Simulation summary

We ran HSE06 on a Si atom (bonded to 1 O at 1.68 Å and 3 Si at 2.32 to 2.36 Å; 1.2 Å into the Si from the interface) in a stack of N-incorporated SiO₂ on Si(001) (remark: one small model of the interface) and found that its intrinsic-atomic-orbital (IAO) charge of Si (ground state) is 0.45 e.

We ran r2SCAN on 4H-SiC:As (P63mc, 0.781% of C sites, [As] = 3.8×10²⁰ cm⁻³) (neutral dopant in a periodic supercell, hexagonal site with 4 Si neighbors, undoped r2SCAN lattice parameters, 3m site symmetry, without SOC) (remark: the same calculation in HSE06 missed its lab check; another form is close in energy, and other methods may prefer it) and found that its optical effective mass (undoped host with as many electrons in rigid bands) is 0.407 m_e and its unscreened plasma energy (undoped host with as many electrons in rigid bands) is 1.13 eV.

When a Zn atom (bonded to 4 O; 2.90 Å from the defect) at interstitial H (charge -1; as a hydroxyl; nearest metals Zn at 2.4 Å, Ga at 2.5 Å, Ga at 2.7 Å, Zn at 2.9 Å and Zn at 2.9 Å) in am-InGaZnO₄ is calculated with r2SCAN (remark: such values missed their lab check; a learned potential made the glass; it may ionize in a larger cell; metals trap two of the electrons, and in HSE06 such forms are almost never as stable as charge +1), the quadrupole coupling C_Q of ⁶⁷Zn is 26.6 MHz and the field-gradient asymmetry η is 0.45.

We ran rev-vdW-DF2 on atomic F on the Al-terminated γ-TiAl(110) surface (indices of the four-atom cell, 1.5 F atoms/nm², most stable site) and found that its largest displacement of a host atom is 0.09 Å and its strain energy of the host lattice is 0.10 eV.

We ran rev-vdW-DF2 on O substituting for one Al atom at a depth of 4.0 Å in Al-terminated Al₃Ti(110) (optimized geometry has O off its nominal site) and found that its height of O above the clean surface's top atoms is -2.60 Å, its displacement of O from the lattice site is 1.93 Å, its distance from O to the nearest Ti is 1.94 Å, its distance from O to the nearest Al is 2.14 Å, its Bader charge of O is -1.56 e and its largest displacement of a host atom is 0.23 Å.

When a substrate-free Hf₀.₅Zr₀.₅O₂ film 8 cation layers thick, cut parallel to the (100) plane of the tetragonal P42/nmc crystal (indexed using lattice parameters 3.6, 3.6 and 5.2 Å, Hf planes alternating with Zr planes, 3 O-to-NH exchange(s) per 37 Å² on each of the two surfaces) is calculated with r2SCAN on r2SCAN+rVV10 geometries (remark: not checked against measurements; it may have no barrier to the lower form; only metastable), the surface energy (mean of both faces, relative to the crystal and free NH3 and H2O at 0 K) is 2.83 J/m2 and the energy relative to the bulk monoclinic (P21/c) phase and free NH3 and H2O at 0 K is 932.8 meV per cation.

When the aqueous-phase hydrolysis of the Si-O linkage by H₃O⁺ in the Si(CH₃)₂(OH)-OSi(OH)₃ cluster representing a low-κ organosilicate dielectric (extra explicit waters: 3, etchant: 1 M, mechanism: associative) is calculated with ωB97M-V/C-PCM//B3LYP-D4 (remark: this method missed its lab check; in ωB97M-V/SMD it lies below a neighboring minimum, so is no barrier from that side; probably too high, as the hydronium must stay beside the bond), the Gibbs energy of the first transition state relative to the separated reactants (Si-O forms and H transfer, 25 °C) is 83.3 kJ/mol.

When an I atom (bonded to Si; accepting 2 H bonds from O; one of 2 alike) of intact adsorbed SiH2I2 on hydroxylated α-Al₂O₃(0001) (15.3 bridging OH/nm²) (adsorbate coverage of 0.73 per nm²) is calculated with HSE06 ΔSCF on r2SCAN+rVV10 geometries (remark: not checked against measurements), the core-level I 3d5/2 binding-energy shift (relative to I bonded to Si in gaseous SiH2I2) is -3.40 eV.

When an O atom (neighbours Zn at 1.98 Å (which has 4 O), In at 2.08 Å (5 O), In at 2.12 Å (5 O)) in amorphous mixed oxide of indium, gallium and zinc in the atomic proportions 5:1:3 (defect-free, melt-quenched sample 4, broadened by 1 eV, energy scale aligned to the experimental peak of ZnO) is calculated with r2SCAN with half a core hole (remark: such values missed their lab check; a learned potential made the glass), the onset of the O K-edge absorption (where the cross-section reaches 0.25 Mb) is 530.79 eV, the centroid of the O K-edge absorption (over 528 to 548 eV) is 538.21 eV, the peak energy of the O K-edge absorption (1st of 4 peaks) is 533.1 eV, the peak energy of the O K-edge absorption (2nd of 4 peaks) is 535.4 eV, the peak energy of the O K-edge absorption (3rd of 4 peaks) is 538.5 eV and the peak energy of the O K-edge absorption (4th of 4 peaks) is 544.1 eV.

When the gas-phase reaction MoCp(CO)2(NO) → MoCp(CO)2 + NO is calculated with ωB97M-V//PBE0-D3(BJ) (remark: not checked against measurements; unsure, as CCSD(T) disagrees; a ground state's spin is unsure), the reaction enthalpy at 298 K is 303.0 kJ/mol.

We ran HSE06 on the vacancy–H complex (V(Si)–Hᵢ) in disilicon dinitride oxide [Cmc2₁, No. 36] (charge -2, spin 1/2, about C1 symmetry, nucleus: N with 2 Si at 1.62 to 1.63 Å, 3.09 Å from the atom with the most spin) and found that its net p spin on the atom (in its PAW sphere) is 0.028 electrons.

When a polar o-phase (Pca21) HfO₂ (110) film with 8 layers of metal ions and vacuum on both sides (polar along c, each face carrying 3 × 2 F in place of 3 O per 36 Å²) is calculated with PBEsol on r2SCAN+rVV10 geometries (remark: not checked against measurements), the energy of the crystal that it was cut from relative to the bulk monoclinic (P21/c) phase is 60.0 meV per cation.

When the reaction Si2H6(g) + H* → SiH3* + SiH4(g) (exchange with a surface group; the molecule's Si atom gives one of its own H atoms to the leaving group, and takes the surface's) at a surface Si atom on H-terminated Si(001)-(2×1) under +1.5% in-plane strain (A = 2.44 nm² per surface cell) is calculated with rev-vdW-DF2//r2SCAN+rVV10 (remark: not checked against measurements), the adsorption energy before reaction (negative if bound) is -0.37 eV, the reaction energy (from the separated reactants to the separated products) is -0.32 eV, the reaction energy (from the separated reactants to the adsorbed products, before desorption) is -0.47 eV and the desorption energy of the gaseous product is 0.14 eV.

When the reaction In(CO)* + 3 F* → In vacancy + InF3(CO)(g) at a top In atom (originally bonded to 6 F) on (011̄2) InF₃ (surface area of 1.17 nm² per cell) is calculated with HSE06-D3(BJ)//r2SCAN+rVV10 (remark: not checked against measurements), the desorption energy of the etch product is 4.61 eV.

When the gas-phase reaction RhCp(cod) → Rh(cod) + Cp (cod: 1,5-cyclooctadiene) is calculated with a collision-limit estimate on ωB97M-V//PBE0-D3(BJ) (remark: not checked against measurements; unsure, as CCSD(T) disagrees), the log10 of an upper bound on the high-pressure rate constant in s⁻¹ (200 °C) is -22.3, the log10 of an upper bound on the high-pressure rate constant in s⁻¹ (300 °C) is -14.8 and the log10 of an upper bound on the high-pressure rate constant in s⁻¹ (400 °C) is -9.6.

When zinc blende GaN with Mg on 4.17% of the cation sites and Nb on 2.08% of the cation sites (stress-free, one quasi-random Ga45Mg2NbN48 cell) is calculated with r2SCAN+rVV10, the effective coordination number of Ga is 4.0, the mean bond length of Ga is 1.945 Å, the effective coordination number of Nb is 4.0, the mean bond length of Nb is 1.948 Å, the effective coordination number of Mg is 4.0 and the mean bond length of Mg is 2.033 Å.

When brittle cleavage on a (101̄0) plane containing an interstitial lithium layer in aluminium nitride [P6₃mc, No. 186] (wurtzite phase, Li areal density 1.62 nm⁻², i.e. 1 per 4 in-plane primitive cells, no net charge, cleavage between atomic layers separated by 1.79 Å, mixed Al/N termination on each side) is calculated with HSE06 on r2SCAN geometries (remark: not checked against measurements; may depend on the slab's thickness), the change in the relaxed work of separation per Li atom (its segregation energy from the crystal to the new surface, negative if it embrittles) is -4.68 eV, the relative change in the relaxed work of separation (from the pure crystal's) is -26.0 % and the relaxed work of separation (both faces together) is 3.46 J/m².

When Sb on the Si site (Sb(Si)) in beta-trisilicon tetranitride [P6₃/m, No. 176] (total magnetic moment 0 μB for q = +1 and 1 μB for q = 0) is calculated with HSE06 (remark: one charge is never the lowest (negative U); such values missed their lab check), the emission width at 0 K (electron capture at charge +1) is 0.53 eV and the emission width at 0 K (hole capture at charge 0) is 0.60 eV.

When Yb-doped tetragonal (P42/nmc) HfO₂ with Yb on 6.25% of cation sites and compensating vacancies on 1.56% of O sites (fully relaxed Hf₃₀Yb₂O₆₃ supercell, one special quasi-random structure) is calculated with r2SCAN+rVV10, the mean Born effective charge of Yb is 3.93 e, the mean Born effective charge of Hf is 5.25 e and the mean Born effective charge of O is -2.63 e.

When the removal of one surface atom as ZrF4(g) on rearranged form of fluorinated monoclinic ZrO2(-111), with F, after replacing 3.0 O per nm² by 2 F each (1.33 nm² cell) is calculated with rev-vdW-DF2//r2SCAN+rVV10 (remark: not checked against measurements; a rebuilt layer, which a real surface needn't reach; an upper bound), the removal energy (at the easiest site found, with any ligands taken from the surface) is 1.87 eV.

We ran TASK on Ag [Fm-3m] (remark: not checked against measurements) and found that its Fermi surface area summed over both spins is 36.0 Å⁻², its mean Fermi velocity is 16.2 ×10⁵ m/s and its density of states at the Fermi level is 0.242 states/(eV atom).

When the gas-phase ion-pair formation e⁻ + GaMe(NH3) → Ga(NH3)⁺ + CH3⁻ + e⁻ is calculated with ωB97M-V//ωB97X-D3(BJ) (remark: not checked against measurements), the thermochemical threshold energy at 0 K is 7.52 eV.

When gaseous Ru(NH2)2 (name: diamidoruthenium) is calculated with ωB97X-D3(BJ) (remark: a ground state's spin is unsure), the Ru-N distance (center to ligand) is 1.876 Å and the N-Ru-N angle is 130 degrees.

We ran ωB97X-D3(BJ) on gaseous ZnMe2(NMe3)⁺ (doublet, cation of: dimethyl(trimethylamine)zinc) and found that its zero-point energy is 5.263 eV.